Computed values

When zirconium at the Σ11 (113)[1-10] symmetric tilt boundary of body-centered cubic Mo (substituting on the most compressed Mo site, one solute atom per 0.99 nm²) is calculated with DFT-r2SCAN (remark: this method missed its lab check), the segregation energy from substitutional solution in bulk molybdenum (negative when the solute is bound) is 0.58 eV.